Ta in Im-3m, Mn_Ta at the unstable stacking fault along the 1/2[1-11] slip path on (110) by r2SCAN → μ(Mn) at the nearest site to the fault plane 3.11 μB, local magnetic moment on Mn in the bulk-like region away from the fault 3.14 μB
WO3 in P21/c, interstitial C by r2SCAN with HSE06 band edges (remark: a lower state may be missing; a further charge may be stable) → maximum stable charge state 4 e, lowest stable charge state 3 e